* ordered Sc<sub>4</sub>Sn<sub>0.5</sub>Ge<sub>1.5</sub>N (space group Amm2, no. 38): PET-MAD-S 1.6 (machine-learned potential) bulk modulus K 96 GPa
* Cu<sub>5</sub>Pd<sub>7</sub> (space group C2/m, no. 12): MEAM (force field) bulk modulus K 163 GPa
* LaRu<sub>2</sub>Si<sub>2</sub>Y (space group P4mm, no. 99): hybrid DFT (HSE06) bulk modulus K 88 GPa
* CaO<sub>4</sub>Ti<sub>2</sub> (space group Cmcm, no. 63): GFN1-xTB (tight binding) bulk modulus K 91 GPa